Simulation summary

## Si(100)-p(2×2) (clean, buckled dimers), Si atom (in C3H9Si; bonded to 3 C, and to Si of the surface) of the adsorbed product of the step SiMe3Cl → SiMe3* + Cl*, adsorbed at an areal density of 0.85/nm²
r2SCAN ΔSCF on r2SCAN+rVV10 geometries results
remark: its lab check passed, but had no case like this; the product may have lower forms
Si 2p3/2 core-electron binding energy (CEBE) from the adsorbate-free substrate's vacuum level on a scale anchored to one measured line: 104.82 eV
Si 2p3/2 CLS relative to the substrate component: 0.58 eV
initial-state Si 2p3/2 chemical shift referenced to the substrate signal: -0.50 eV
screening component of the substrate-referenced silicon 2p3/2 binding-energy shift: 1.08 eV

## non-crystalline SiO2 carrying 4.1 OH per nm² of surface, Si atom (in a molecule with no bond to the surface; bonded to N and 3 C) of intact adsorbed SiMe3(NEt2), adsorbed at an areal density of 0.69/nm²
HSE06 ΔSCF on r2SCAN+rVV10 geometries results
remark: its lab check passed, but had no case like this; one small patch, and a learned potential made the glass; the surface is metastable, as it has a lower form; at best metastable, as a reacted form is lower
Si 2p3/2 core-electron binding energy (CEBE) from the adsorbate-free substrate's vacuum level on a scale anchored to one measured line: 106.09 eV
Si 2p3/2 CLS relative to the substrate component: -2.83 eV